ordered AlSb0.25As0.75 in P-43m by GGA-PBE → hole effective mass (harmonic mean over directions) 0.186 m_e, G_VRH 36.20 GPa, isotropic Young's modulus in the Voigt–Reuss–Hill (VRH) scheme 90.83 GPa, ω_max(Γ) of the simulation cell 375.6 cm-1, mixing energy relative to AlSb and AlAs in the F-43m structure 28.07 meV per atom
CaGeSi in Cm, Ga_Si center, 1 of 12 replaced by r²SCAN (remark: doubtful: it includes the strain energy of another functional's geometry) → energy of substitution -0.2 eV